Q: What does PET-MAD-S 1.6+D3(BJ) (machine-learned potential) give for trigonal Te (P3121) ((0001) biaxial strain, ε = +1%)?
A: The strain energy is 0.492 meV/atom and the avg. in-plane stress (+ = tension) is 0.224 GPa.

Q: What does DFT-PBEsol give for Ge3Lu2Sc2 (P-6m2) (at 6 gigapascals)?
A: The volume per atom is 23 A^3/atom.

Q: What does GW (G0W0 from PBE) give for SSeSi (P3m1) (strained +2.25% in shear between [1-100] and [0001])?
A: The calculated band gap Eg is 1.4 eV.

Q: What does DFT-PBE give for Al8Fe4Sm (I4/mmm)?
A: The ΔEf is -0.4 eV/atom.